According to r²SCAN on r²SCAN+rVV10 geometries, a V atom (in C6H14O3V; bonded to 3 O, and to N of the surface) of the adsorbed product of the step N-H* + VO(OiPr)3 → N-VO(OiPr)2* + iPrOH on β-Si3N4(0001) with 6.0 NH2 and 6.0 NH per nm² (coverage 0.67 per nm²) (remark: the product may have lower forms) has a V Bader charge (ground state) of 2.13 e.
According to r2SCAN meta-GGA, vacancy-mediated vanadium diffusion in NbB2 (space group P6/mmm) (replacing niobium, with a niobium-site vacancy as its partner) has a Bader charge of V in the lowest-energy configuration of 1.28 e, a magnetic moment of V in the lowest-energy state of 1.18 μ_B, a relaxation volume in the lowest-energy state of -7.5 Å³, a closest V-B contact in the lowest-energy structure of 2.41 Å and a closest V-Nb contact in the lowest-energy structure of 3.10 Å.
At the r2SCAN meta-GGA level, vacancy-mediated vanadium diffusion in ZrSi2 (space group Cmcm) (substitutional on the Zr site, bound to V_Zr, lattice parameters c < a < b) shows a q_Bader(V) at the transition state of 0.85 e, a V magnetic moment at the saddle point of 0 μ_B, a relaxation volume at the saddle point of -2.4 Å³ and a shortest V-Si interatomic distance at the saddle point of 2.30 Å.
According to r2SCAN meta-GGA, V migration by the interstitial mechanism in HfN (space group Fm-3m) has a Bader charge of V in the lowest-energy configuration of 0.74 e, a magnetic moment of V in the lowest-energy state of 0 μ_B, a relaxation volume in the lowest-energy state of 20.4 Å³, a closest V-N contact in the lowest-energy structure of 1.96 Å and a closest V-Hf contact in the lowest-energy structure of 2.12 Å.
At the r2SCAN meta-GGA level, V interstitial in a-W2C (atom relaxed after insertion at the largest voids, unweighted mean over sites) (remark: a learned potential made the glass) shows a Bader charge of V at the saddle point of the lowest-barrier hop of 1.05 e, a V Bader volume in the transition state for the lowest-barrier migration hop of 9.4 Å³, a magnetic moment of V at the easiest hop's saddle of 0 μ_B and a distance from V to its nearest atom at the easiest hop's saddle of 2.00 Å.
At the r2SCAN meta-GGA level, a vanadium dopant on an Al site in IrAl (space group Pm-3m) shows a Bader charge on V of 1.22 e, a V magnetic moment of 1.78 μ_B, a trace of the relaxation volume tensor of 2.1 Å³, a d_min(V-Ir) of 2.62 Å and a d_min(V-Al) of 2.97 Å.
According to r2SCAN meta-GGA, V migration by the vacancy mechanism in ScAl (space group Pm-3m) (on Sc's site, paired with a vacancy of Sc) has a Bader charge of V in the lowest-energy configuration of 0.18 e, a magnetic moment of V in the lowest-energy state of 2.32 μ_B, a relaxation volume in the lowest-energy state of -17.9 Å³, a closest V-Al contact in the lowest-energy structure of 2.75 Å and a closest V-Sc contact in the lowest-energy structure of 3.28 Å.
According to r2SCAN meta-GGA, an interstitial vanadium atom in TiC (space group Fm-3m) has a Bader charge on V of 1.13 e, a V magnetic moment of 0 μ_B, a trace of the relaxation volume tensor of 21.6 Å³, a d_min(V-C) of 1.87 Å and a d_min(V-Ti) of 2.27 Å.
According to r2SCAN meta-GGA, a vanadium dopant on a Si site in NbSi2 (space group P6222) has a Bader charge on V of 0.71 e, a V magnetic moment of 0 μ_B, a trace of the relaxation volume tensor of 2.9 Å³, a d_min(V-Si) of 2.60 Å and a d_min(V-Nb) of 2.64 Å.